We ran PET-OMat-S (machine-learned potential) on a neutral As-on-Sb antisite (site 2 of 2) in Ga7PAs4Sb2 [C2] (28-atom cell, from the pure elements) and found that its formation enthalpy is -0.50 eV.